We ran hybrid DFT (HSE06) on neutral Sc on the Rh site (Sc_Rh) in Rh2ScSi (I4/mmm, No. 139) (32-atom simulation cell, with respect to the elemental phases) (remark: doubtful: it includes the strain energy of another functional's geometry) and found that its formation energy is 2.2 eV.
We ran r²SCAN+D3(BJ) on a N substitutional on Se (N_Se) in Bi3SeS3 (P2_1/m, No. 11) (1 of 4 replaced) and found that its density of states within about 0.4 eV of the Fermi level is 0.160 states/eV per atom.
We ran DFT (r2SCAN) on a neutral Cu vacancy (V_Cu) (6-fold site) in Al2Cu9Sc (C2/m, No. 12) (36 atoms/cell) and found that its density of states within about 0.4 eV of the Fermi level is 0.422 states/eV per atom.
When a Cl substitutional on O (Cl_O) (site 1 of 3) in IrS2O8 (C2/m, No. 12) (1 of 24 replaced) is calculated with HSE06+D3(BJ), the calculated widest gap near the Fermi level is 1.946 eV, the calculated gap between filled and empty levels is 1.076 eV, the net spin moment of the cell is 2 μB and the largest spin moment on one atom is 0.560 μB.